Computed values

r²SCAN run on orthorhombic BaLaSn3 (space group Cmcm, orthorhombic) finished: L* (CIELAB colour) = 73, color coordinate a* = 1, CIELAB b* = -4, chroma (C*ab) = 4
r²SCAN run on tetragonal LaMgMnGe2 (space group I-4m2, tetragonal) finished: L* (CIELAB colour) = 75, color coordinate a* = 0.00, CIELAB b* = 2, chroma (C*ab) = 2
r²SCAN run on YTiGe3 (space group P63/mmc) finished: L* (CIELAB colour) = 76, color coordinate a* = -1, CIELAB b* = -3, chroma (C*ab) = 3
r²SCAN run on monoclinic Sc2Ni2Ge (space group C2/c, monoclinic) finished: L* (CIELAB colour) = 76, color coordinate a* = 2, CIELAB b* = 1, chroma (C*ab) = 3